Calculated properties

Crystal & Symmetry & Case & Method & Remark & Formation energy [eV] \\
\hline
Ru$_3$Ir$_2$Cu$_2$Al$_3$ & P$\bar{1}$ & neutral missing ruthenium atom (8-fold site), 30-atom cell, chemical potentials of the pure elements & GGA-PBEsol & - & 0.86 \\
Ba3SnN & P63/mmc & neutral N vacancy, 30-atom cell, from the pure elements & GGA-PBEsol & - & 0.36 \\
Y5Ni2As & Fmmm & neutral As vacancy, 32-atom cell, from the pure elements & r²SCAN & - & 4.04 \\
Ti$_3$CAsN & P$\bar{3}$m1 & neutral nitrogen antisite on the arsenic site, 48-atom cell, chemical potentials of the pure elements & GGA-PBEsol & - & 0.57 \\
Sr$_2$AuIn$_7$ & P4mm & neutral indium antisite on the strontium site (next to 4 Au and 12 In), 30-atom cell, chemical potentials of the pure elements & GGA-PBEsol & - & 2.30 \\
MoRh7 & Fm-3m & neutral Rh vacancy (next to 12 Rh), 32-atom cell, Rh-rich & r²SCAN & - & 1.93 \\
Cd$_3$Sn$_3$WO$_{12}$ & R3 & neutral oxygen interstitial, 38-atom cell, chemical potentials of the pure elements & r²SCAN & - & 1.00 \\
InAl5As6 & R3 & neutral As vacancy (site 3 of 4), 24-atom cell, from the pure elements & MS0 & doubtful: it includes the strain energy of another functional's geometry & 4.74 \\